DFT results

Task: estimate the PBE result for NbCu2N2Br (P-6m2, #187) (biaxial ε_∥ = +4.5%, (10-10) plane).
Answer: N(E) within ~0.2 eV of E_F 0.745 states/eV per atom

Task: estimate the PBEsol result for ScGdTe2 (R-3m, #166) (+1.6% strain along [1-100], no Poisson relaxation) (remark: doubtful).
Answer: N(E) within ~0.2 eV of E_F 1.076 states/eV per atom and spin polarization P close to the Fermi level -47.07 %